Calculated properties

formula & symmetry & theory & result \\
\hline
Fe$_{14}$CoGe & Cmmm & phonons alone in PBEsol, with the spins held in order, at 300 K & electronic mean free path ℓ (300 K, phonon scattering only) 6.6 nm; phonon-limited electrical resistivity at 300 K 21.02 μΩ cm \\
AgBiP$_{2}$Se$_{6}$ & R-3 & HSE06, with r²SCAN's spin-orbit correction & theoretical photodiode band gap 1.67 eV \\
MgMn$_{2}$(PO$_{4}$)$_{2}$ & P2$_{1}$/c & r²SCAN+U & V/N 12 Å³/atom \\
(20-3)-oriented Ca$_{3}$Ag$_{4}$Al$_{7}$ surface & C2/m & r²SCAN & WF 3.6 eV \\